Simulation summary

Ta5Rh4Pt [No. 123] was studied in r²SCAN+D3(BJ)+SOC, where its D(E) averaged from about 0.2 eV below to about 0.2 eV above E_F equals 0.702 states/eV per atom.
The Va_Sb⁰ defect in Ga4PAs2Sb [No. 6] (supercell size: 32 atoms) was studied in optB86b-vdW (remark: doubtful), where its net spin magnetisation per cell equals 0.332 μB and its largest on-site spin moment equals 0.052 μB.
The Mg_Zn defect (next to 8 Ca) in Ca6AuZn5 [No. 12] (1 out of 15) was studied in SG4, where its D(E) averaged from about 0.4 eV below to about 0.4 eV above E_F equals 0.664 states/eV per atom.
Within HSEsol, the (001) surface of Fe5Co6Al [No. 71] (slab thickness = 17.9 Å) is found to have a net magnetization of 2.08 μ_B/atom.
The (10-10) surface of Au5CuSn6 [No. 162] (slab thickness = 6.4 Å) was studied in r²SCAN+SOC, where its work function Φ equals 4.49 eV.
Within r2SCAN meta-GGA, a neutral N interstitial in La2Ag3Cu2 [C2/m] (28-atom cell) is found to have a D(E) averaged from about 0.4 eV below to about 0.4 eV above E_F of 0.532 states/eV per atom.
Within GGA-PBEsol, a neutral Zr vacancy in Y3Zr2N4 [P-3m1] (36-atom cell, from the pure elements) is found to have a ΔE_f of 5.36 eV.
The (010) surface of CdSiPAs [No. 9] (slab thickness = 12.2 Å) was studied in SCAN+rVV10, where its IP equals 5.49 eV.